First-principles data

Task: estimate the DFT-r2SCAN result for tetragonal Mn<sub>2</sub>Ga<sub>3</sub> (space group P4/mmm).
Answer: magnetic moment 0.00 μB/atom

Task: estimate the DFT-r2SCAN result for Cu2Sc3S3 (space group I4/mmm).
Answer: density 4.41 g/cm³, cohesive energy 5.02 eV/atom and states at Fermi level 0.288 per eV per atom

Task: estimate the DFT-r2SCAN result for monoclinic In<sub>2</sub>WN<sub>4</sub> (space group P2<sub>1</sub>/c).
Answer: density 6.50 g/cm³, energy above competing phases 98 meV/atom and cohesive energy 4.72 eV/atom

Q: What does DFT-r2SCAN give for monoclinic Na<sub>2</sub>RuTaO<sub>6</sub> (space group P2<sub>1</sub>/c)?
A: The formation energy is -2.13 eV/atom.

Task: estimate the r2SCAN+U result for orthorhombic KCuCl<sub>3</sub> (space group Cmcm).
Answer: largest altermagnetic splitting 0.07 eV, mean altermagnetic splitting 0.011 eV and lead of the best altermagnetic order over the best other 2.0 meV per magnetic atom

Task: estimate the r2SCAN+rVV10 result for ZnPdScF7 (space group P-1).
Answer: formation energy -2.89 eV/atom

Task: estimate the DFT-HSE06 result for trigonal SrRu<sub>2</sub>O<sub>6</sub> (space group P-31m).
Answer: volume 13.7 Å³/atom

Q: What does DFT-r2SCAN give for tetragonal Li<sub>2</sub>Ru<sub>2</sub>Ge<sub>2</sub>B (space group I4/mmm)?
A: The formation energy is -0.26 eV/atom.

Q: What does r2SCAN+U give for tetragonal ZnMnO<sub>2</sub> (space group I-42m)?
A: The density is 5.04 g/cm³ and the energy above competing phases is 20 meV/atom.

Task: estimate the DFT-r2SCAN result for monoclinic Na<sub>2</sub>SnOsO<sub>6</sub> (space group C2/m) (remark: the magnetic order is undecided).
Answer: largest atomic moment 0.21 μB, magnetisation 0.05 T and size of the spin polarisation at Fermi level 58 %

Q: What does DFT-r2SCAN give for Ce3EuErN5 (space group R-3m) (remark: 4f moments left out; the magnetic order is undecided)?
A: The magnetic moment is 0.83 μB/atom.

Task: estimate the r2SCAN+rVV10 result for Bi3GaSe6 (space group C2/m).
Answer: formation energy -0.48 eV/atom

Q: What does DFT-r2SCAN give for orthorhombic ThFe<sub>2</sub>SnC (space group Cmcm)?
A: The shear modulus is 56 GPa and the Young's modulus is 145 GPa.

Q: What does r2SCAN+rVV10 give for tetragonal ScIn<sub>3</sub>S<sub>6</sub> (space group I4<sub>1</sub>/amd)?
A: The density is 4.13 g/cm³, the energy above competing phases is 26 meV/atom and the cohesive energy is 4.17 eV/atom.

Task: estimate the DFT-r2SCAN result for the (114) surface of VMn4B3 (space group I4/mcm).
Answer: surface energy 2.61 J/m2

Q: What does DFT-r2SCAN give for monoclinic TaPd<sub>2</sub>Ge<sub>3</sub> (space group P2<sub>1</sub>/m)?
A: The volume is 16.4 Å³/atom.